Simulation summary

HfZrN₂ in R3̄m, rhombohedral
functional: r2SCAN+rVV10
elongation of the equilibrium crystal habit: 1.01
flatness of the equilibrium crystal habit: 1
percentage area of the main crystallographic form in the equilibrium habit: 92 %
average surface energy of the equilibrium crystal shape: 1.972 J/m^2
nanoparticle formation energy (size 5 nm): -1.797 eV atom⁻¹
sphericity Ψ of the equilibrium particle shape: 0.83

SrZnBi₂ in I4/mmm, tetragonal, (101) surface plane
functional: GGA-PBEsol
E_vac − EF: 3.8 eV